DFT results

Task: estimate the DFT (r2SCAN) result for As<sub>Cu</sub> in chalcopyrite CuBS<sub>2</sub> (site fraction 1/10) (remark: doubtful: the result may have an error that comes from the set-up or the analysis).
Answer: avg. dopant–NN distance (4 neighbors) 2.436 Å

Q: What does hybrid DFT (HSE06) give for Ge<sub>Si</sub> in SnHfSi<sub>2</sub>O<sub>7</sub> (C2) (25% Ge-doped)?
A: The avg. dopant–NN distance (4 neighbors) is 1.744 Å.

Q: What does DFT (r2SCAN) give for Co<sub>Ag</sub> (site 1 of 2) in Ag<sub>2</sub>HgGeTe<sub>4</sub> (I-4) (site fraction 1/8) (remark: doubtful: the run may have ended in a false, metastable or unconverged electronic or spin state)?
A: The avg. dopant–NN distance (4 neighbors) is 2.570 Å.

Task: estimate the DFT (r2SCAN) result for Co<sub>Si</sub> in NiSi<sub>2</sub> (nickel silicide) (Fm-3m) (site fraction 1/32) (remark: doubtful: a label or description may not fit the structure that was computed).
Answer: avg. dopant–NN distance (4 neighbors) 2.492 Å

Task: estimate the DFT (r2SCAN) result for a substitutional Ge impurity at the Te site (GeTe) in tetragonal Cu₂HgSnTe₄ (I4̄2m) (substitution level 1/16).
Answer: avg. dopant–NN distance (4 neighbors) 2.510 Å and ΔV/V (per-atom volumes) -1.586 %

Q: What does DFT (r2SCAN) give for Mo<sub>Mg</sub> in MgAl<sub>2</sub>O<sub>4</sub> spinel (Fd-3m) (site fraction 1/8) (remark: doubtful)?
A: The avg. dopant–NN distance (4 neighbors) is 2.086 Å and the ΔV/V (per-atom volumes) is 1.654 %.

Q: What does DFT (r2SCAN) give for W substituting for Ag (site 2 of 2) in Ag3AsS4 (Pmn21) (1 in 12)?
A: The avg. dopant–NN distance (4 neighbors) is 2.207 Å and the ΔV/V (per-atom volumes) is 3.362 %.

Q: What does DFT (PBEsol) give for N<sub>O</sub> (site 2 of 2) in LiRuO<sub>3</sub> (lithium ruthenium oxide) (C2/m) (5.56% N-doped) (remark: doubtful: the result may have an error that comes from the set-up or the analysis)?
A: The avg. dopant–NN distance (4 neighbors) is 2.070 Å.